- GaAs, P_{Ga}, charge state +1, total spin 1/2, approximate point group C3v: HSE06 hybrid DFT summed spin population Σρ(As) 0.74 electrons, summed spin population Σρ(Ga) 0.18 electrons, summed spin population Σρ(P) 0.08 electrons